Calculated properties

r²SCAN gives selenium on the arsenic site (Se_As) (next to 4 In) in AlIn3P2As2 (P3m1) (1 in every 8 substituted) a lattice constant a of 4.168 Å, a c of 13.75 Å, a mean distance between the dopant and its 4 nearest neighbours of 2.724 Å and a volume change per atom of 0.836 %.
HSE06 predicts that tin on the antimony site (Sn_Sb) in BiLi2SbTe4 (P2/m) (1 in every 4 substituted) has a calculated max. energy gap near EF of 1.104 eV and a calculated E_LUMO − E_HOMO of 0.000 eV.
r²SCAN+SOC predicts that Pb substituting for In in Ti3Ir4In (P4/mmm) (1 in 4) has a DOS near EF (about ±0.4 eV) of 0.614 states/eV per atom.
HSE06 predicts that a (100) slab of MoHfN (P4/nmm) (t_film = 9.5 Å) (remark: doubtful: it includes the strain energy of another functional's geometry) has a surface formation energy of 3.28 J/m2.